Q: What does r2SCAN+rVV10 give for Fr$_{2}$SeBr$_{6}$ (Fm$\bar{3}$m)?
A: The mean atomic volume is 35.0 Å³/atom.

Q: What does r2SCAN meta-GGA give for NpK$_{2}$O$_{4}$ (I4/mmm)?
A: The net magnetization is 0.00 Bohr magnetons per atom.

Q: What does r2SCANh give for BaZnC$_{2}$O$_{6}$ (I$\bar{4}$2d)?
A: The net magnetization is 0.00 Bohr magnetons per atom.

Q: What does r2SCAN meta-GGA give for ordered NaSn$_{0.5}$Ge$_{0.5}$ (P1)?
A: The net magnetization is 0.00 Bohr magnetons per atom.